{"formula": "DyCuGe", "sg": "P63mc", "xc": "DFT (r2SCAN)", "resistivity rise at 300 K [% per K]": 0.35, "resistivity at 77 K [μΩ cm]": 6.4, "resistivity of 8nm wire along best of three axes at 300 K [μΩ cm]": 66, "current weighted mean free path at 300 K [nm]": 17, "Drude lifetime at 300 K [fs]": 28, "electronic thermal conductivity by Wiedemann Franz at 300 K [W/(m K)]": 20}
{"formula": "Mg3TeO6 (magnesium orthotellurate)", "sg": "R-3", "xc": "DFT (r2SCAN)", "highest phonon frequency [cm-1]": 802, "highest longitudinal phonon frequency at gamma [cm-1]": 802, "mean phonon frequency [cm-1]": 405, "Debye temperature of the mean phonon frequency [K]": 777, "widest phonon gap [cm-1]": 84, "zero point energy [meV/atom]": 75.3, "observed": "Debye temperature 320 K"}
{"formula": "KYS2", "sg": "R-3m", "case": "at 600 K", "xc": "r²SCAN+rVV10", "lattice thermal conductivity [W/(m K)]": 2.7, "isotopically pure lattice thermal conductivity [W/(m K)]": 2.7, "lattice thermal conductivity in 100 nm grains [W/(m K)]": 2.3, "lattice thermal diffusivity [mm²/s]": 1.7, "isochoric heat capacity [MJ/(m³ K)]": 1.60, "heat capacity weighted anharmonic linewidth percent of frequency": 2.8}
{"formula": "bilayer ruthenate Ca3Ru2O7", "xc": "DFT (r2SCAN)", "nearest neighbours (Ru–O) [Å]": 1.98, "nearest neighbours (Ca–O) [Å]": 2.28}
{"formula": "alpha-AgGaO2", "sg": "R-3m", "case": "at 600 K", "xc": "DFT (r2SCAN)", "cubic forces at classical thermal displacements percent of harmonic": 24, "four phonon percent of heat carrying phonons scattering": 19, "tunnelling percent of conductivity": 3}
{"formula": "ordered Mg0.5Zn0.5S", "sg": "Pna21", "xc": "DFT (r2SCAN)", "formation energy [eV/atom]": -1.31}
{"formula": "Zn4BeS5", "sg": "I-4m2", "case": "holes", "xc": "HSE06 with spin–orbit coupling", "Seebeck coefficient at 600 K (doping 1e+18 per cm³) [μV/K]": 637, "Seebeck coefficient at 600 K (doping 1e+19 per cm³) [μV/K]": 440, "Seebeck coefficient at 600 K (doping 1e+20 per cm³) [μV/K]": 249, "Seebeck coefficient at 600 K (doping 1e+21 per cm³) [μV/K]": 98}
{"formula": "CuCo2(PO4)2", "sg": "P-1", "xc": "r²SCAN+U and HSE06", "electronic permittivity": 3.17, "ionic permittivity": 3.63, "refractive index": 1.78, "birefringence": 0.109, "reflectance below the gap": 0.079, "electronic polarisability [Å³ per formula unit]": 14.5}